DFT results

Task: estimate the r2SCAN molecular dynamics result for the recoil ejection of SiF from the surface of Cl-terminated Si(111) (initially one Cl per surface Si) with 0.9 Cl atoms per nm² replaced by F (kick along the outward normal to the group SiF as a whole, which has 3 Si-Si bonds to the surface and whose Si lies 2.07 Å below the highest atom, 1.15 nm² cell at 0 K, one trajectory after a recoil of 7.732 eV).
Answer: attractive force drawing SiF back to the surface after 113.59 fs 0.38 eV/Å and attractive force drawing SiF back to the surface after 139.74 fs 0.25 eV/Å